DFT results

Task: estimate the ωB97M-V//ωB97X-D3(BJ) result for the gas-phase dissociative electron attachment e⁻ + Ga(NHMe) → Ga⁻ + NHMe (remark: not checked against measurements; an atom's spin-orbit lowering may be too small).
Answer: thermodynamic threshold energy at 0 K 3.13 eV

Q: What does HSE06 give for interstitial H next to interstitial H in alpha-quartz SiO2 (space group P3221) (charge -1, spin 1/2, about C2 symmetry, nucleus: H with 1 H at 1.39 Å and 1 Si at 1.63 Å, part of the defect and with the most spin, mean of 2 alike) (remark: this charge is never the stable one)?
A: The isotropic ¹H HFCC a_iso is 665 MHz, the ¹H dipolar hyperfine coupling T (A∥ = a_iso + 2T) is 6.87 MHz, the net spin within the atom's Voronoi cell is 0.401 electrons, the s-orbital spin population in the atom's PAW sphere is 0.173 electrons and the p-orbital spin population in the atom's PAW sphere is 0.002 electrons.

Task: estimate the rev-vdW-DF2 on r2SCAN+rVV10 geometries result for Sc adatom (single atom) on defect-free freestanding graphene (remark: the same calculation in r2SCAN+rVV10 missed its lab check).
Answer: adsorption energy at the most stable site, relative to the isolated atom (positive = bound) 1.55 eV and transition-state energy for penetration relative to the free atom 5.55 eV

Q: What does r2SCAN+rVV10 give for polar orthorhombic (Pca21) ZrO2 with Ti on 6.25% of the cation sites (Zr30Ti2O64 SQS supercell, one configuration, matched to the polar phase's (001) plane at -2% biaxial strain, own lowest-energy orientation)?
A: The average Bader charge of Ti is 2.35 e, the average Bader charge of Zr is 2.69 e and the average Bader charge of O is -1.33 e.

Q: What does harmonic transition-state theory on rev-vdW-DF2 give for the reaction Pt(CH3)3(Cp)* → Pt(CH3)3* + (Cp)* on Si-terminated PtSi(011) (axes b < a < c) (remark: this method missed its lab check on barriers; the path may rise further; only an estimate, as no saddle converged)?
A: The log10 of the forward rate constant in s⁻¹ at 200 °C is 5.8, the log10 of the forward rate constant in s⁻¹ at 300 °C is 7.1, the log10 of the forward rate constant in s⁻¹ at 400 °C is 8.0, the lg(k_rev/s⁻¹) at 300 °C, site-normalised, unit coverages is -9.9 and the log10 γ at 300 °C, γ = reaction probability per gas-surface collision is -3.9.

Task: estimate the r2SCAN+rVV10 result for a surface Mo atom (bonded to 10 Mo, and to 2 C and Ru of the adsorbate; 0.1 Å below the adsorbate-free surface's top heavy atom) beside intact adsorbed tricarbonyl(2,3-dimethylbutadiene)ruthenium on pristine molybdenum (110) substrate (at a coverage of 0.89/nm²) (remark: at best metastable, as a reacted form is lower).
Answer: lower end of the Mo–Mo bond-length range 2.63 angstrom, longest Mo–Mo bond length 3.21 angstrom, shortest Mo–C bond length to the adsorbate 2.17 angstrom, longest Mo–C bond length to the adsorbate 2.20 angstrom and distance from surface Mo to the bonded Ru atom of the adsorbate 2.74 angstrom

Task: estimate the ωB97M-V/SMD//B3LYP-D4 result for the aqueous cleavage of the Si-O bond of SiF3-OAs(OH)2 (a cluster model of arsenic-doped oxide) by water (associative reaction in pure water with 3 more waters included explicitly) (remark: this method missed its lab check).
Answer: ΔG of the reactant complex vs. separated reactants (25 °C) 17.2 kJ/mol, activation free energy from the separated reactants to the first transition state (Si–O bond formation) at 25 °C 26.0 kJ/mol, Gibbs free energy of the first intermediate (adduct) relative to the separated reactants at 25 °C 14.2 kJ/mol, relative Gibbs energy of the adduct INT2 (25 °C, separated reactants as zero) 7.7 kJ/mol, G(INT3, adduct) − G(separated reactants) at 25 °C 22.1 kJ/mol and ΔG(isolated reactants → Si–O cleavage TS4) at 25 °C 24.8 kJ/mol

Task: estimate the PBEsol ΔSCF on r2SCAN+rVV10 geometries result for a C atom (bonded to 2 H, and to 2 Si of the surface) of intact adsorbed CH2 on unpassivated silicon (100) in the p(2×2) tilted-dimer structure (at a coverage of 0.85/nm²).
Answer: C 1s core ionization energy (relative to the vacuum level of the surface with no adsorbate, calibrated using one experimental peak) 288.65 eV

Q: What does r2SCAN give for Al substituting for Si at the (101) twin boundary in MnP-type NiSi (substituting on the most compressed Si site, one solute atom per 1.01 nm²) (remark: not checked against measurements)?
A: The segregation energy E_seg (zero: solute substituting in bulk NiSi, negative: bound) is 0.34 eV.

Task: estimate the ωB97X-D3(BJ) result for the transition state of the gas-phase abstraction BBr3 + SiCl3 → BBr2 + SiBrCl3 (doublet path).
Answer: breaking B–Br bond length 2.51 angstrom, Mayer bond order (MBO) of the B–Br bond being broken 0.35, distance between the Si and Br atoms of the bond being made 2.25 angstrom and Mayer bond order of the forming Si-Br bond 1.03

Task: estimate the r2SCAN+SOC result for Cs1 K2 (space group No. 194) (geometry optimized at the r²SCAN level).
Answer: a-axis ρ₀λ figure of merit in the constant-mean-free-path approximation 38.0 ×10⁻¹⁶ Ω m², c-axis ρ₀λ figure of merit in the constant-mean-free-path approximation 35.3 ×10⁻¹⁶ Ω m² and ρλ product (constant mean free path, from the direction-averaged conductivity) 37.1 ×10⁻¹⁶ Ω m²

Task: estimate the rev-vdW-DF2//r2SCAN+rVV10 result for the reaction C7H5O* + H2O → benzaldehyde + OH* at a full inhibitor layer of benzaldehyde (bound by benzaldehyde → C7H5O* + ½ H2; 2.0 per nm²) on clean (110) surface of tungsten (surface cell area 1.48 nm²) (remark: r2SCAN+rVV10 missed its lab check on layers' densities and losses; includes a rearrangement of the surface).
Answer: activation barrier from the adsorbed state 0.39 eV

Q: What does PBEsol ΔSCF on r2SCAN geometries give for a P dopant on a S site next to an interstitial H atom (P_S–H_i) in molybdenite (molybdenum disulfide) (space group No. 194) (2H polytype, at the measured lattice, charge 0, atom: Mo with 1 P at 2.37 Å and 5 S at 2.40 to 2.42 Å, 2.4 Å from the defect) (remark: such values missed their lab check, which had only other elements)?
A: The Mo 3d core-level shift relative to the perfect crystal is -0.20 eV.

Task: estimate the PBEsol result for Bi on Al's site in 2H-AlN (charge +2) (remark: from a small supercell, whose images affect the defect strongly).
Answer: Bi self-force constant along the softest principal axis 25.9 eV/Å², middle eigenvalue of the on-site force-constant matrix of Bi 29.5 eV/Å² and on-site force constant of Bi along the stiffest direction 29.5 eV/Å²

Task: estimate the r2SCAN result for an extra Ga atom in amorphous Si2N2O (charge 0, mean over cells' lowest sites) (remark: this method missed its lab check; a learned potential made the glass; the guest binds to a flaw of the glass in some cells; an electronic state is unsure).
Answer: shortest interatomic distance from Ga 1.97 angstrom

Q: What does r2SCAN-D4//ωB97X-D3(BJ) give for the gas-phase reaction Al(CH3CH(CH3)O)(CH3)2 + cyclo[OSiH2OSiH2OSiH2] → Al(OSiH2OSiH2OSiH2CH3)(CH3CH(CH3)O)(CH3) (second reactant: a molecular model of a siloxane ring of three Si; surface modeled: silica) (remark: not checked against measurements)?
A: The 298 K activation enthalpy for the singlet channel measured from the separated-reactant asymptote is 20.0 kJ/mol.

Q: What does r2SCAN give for the Σ67 (337)[1-10] symmetric tilt grain boundary in fcc Rh (remark: this method missed its lab check; a lower structure may exist)?
A: The grain boundary formation energy is 1.164 J/m² and the V_exc per unit area is 0.20 angstrom.

Q: What does RPBE give for interstitial B at the MoSi2(110)/TaN(0001) coincidence interface (tetragonal MoSi2, Ta-terminated WC-type TaN) (one solute per 0.71 nm² of interface, lattice-matched at 4:9 surface cells with a 0.1° twist, mismatch strain of 2.8% and 2.5% taken up by TaN) (remark: the same calculation in r2SCAN missed its lab check; an idealized interface, with no sites tried inside the TaN; the conductor would break within itself first)?
A: The Rice-Wang ΔW_sep per solute, solute retained on the cleaved MoSi2 surface (< 0 embrittling) is 0.28 eV.

Q: What does r2SCAN give for an O atom (bonded to 1 In and 2 Ga; 2.63 Å from the defect) at interstitial H (charge -1; as H on metal; nearest metals Zn at 1.6 Å, Zn at 1.7 Å, Ga at 2.7 Å, In at 2.9 Å and In at 3.3 Å) in melt-quenched amorphous InGaZnO4 (quench rate 3 K/ps) (remark: such values missed their lab check; a learned potential made the glass; usually not the lowest form at this charge)?
A: The ¹⁷O C_Q is 5.69 MHz and the asymmetry η_Q of the quadrupole coupling tensor is 0.53.

Q: What does HSE06 on r2SCAN geometries give for a Zn atom (neighbours O at 1.99, 2.08, 2.13 and 2.23 Å; H at 1.74 Å; nearest metal In at 3.02 Å; 1.74 Å from the defect) at an O vacancy holding one H (charge 0; as H on metal; the missing O was bonded to 1 In and 3 Zn; nearest metals Zn at 1.7 Å, In at 1.9 Å, Zn at 2.1 Å, Zn at 2.6 Å and Zn at 3.5 Å) in amorphous In-Ga-Zn oxide (In:Ga:Zn = 1:1:2) (remark: a learned potential made the glass; it may ionize in a larger cell; this form is never the stable one in HSE06)?
A: The s-orbital spin population in the atom's PAW sphere is 0.016 electrons, the p-orbital spin population in the atom's PAW sphere is 0.013 electrons and the atomic d spin population ρ_d within the PAW radius is 0.004 electrons.

Q: What does r2SCAN+rVV10 on rescaled rev-vdW-DF2 geometries give for one Hf atom filling a single Ni vacancy 2.1 Å beneath the Al/Ni-terminated (110) facet of NiAl (remark: the same calculation in rev-vdW-DF2 missed its lab check on pure metals)?
A: The Hf-on-Ni substitutional formation energy E_form with chemical potentials from the elemental solids (Ni ferromagnetic) is 2.07 eV and the segregation energy ΔE_seg referenced to a like site 4.2 Å beneath the surface (negative values favour this site) is -0.64 eV.

Task: estimate the HSE06 on r2SCAN+rVV10 geometries result for w-ZnO:Ca with Ca at 25% of cation sites (stress-free, single Zn36Ca12O48 special quasirandom structure, lowest-barrier path found without constraints for polarization reversal in 48 formula units).
Answer: computed band gap E_g (at the transition state) 3.17 eV

Q: What does ωB97M-V without VV10//ωB97X-D3(BJ) give for gaseous MoMeCl (name: chloro(methyl)molybdenum) (remark: not checked against measurements)?
A: The static isotropic electronic polarizability α_iso is 11.5 Å^3.

Task: estimate the HSE06 result for H adatom defect on a suspended 1T-ZrSe2 monolayer (remark: depends on the cell's size; the same atoms are lower as another defect; a charge is only barely stable; such values missed their lab check).
Answer: E(0/-1) - E_VBM 1.11 eV, E_CBM - E(0/-1) 0.09 eV and charge-state transition energy E(0/-1) on the absolute vacuum scale -5.07 eV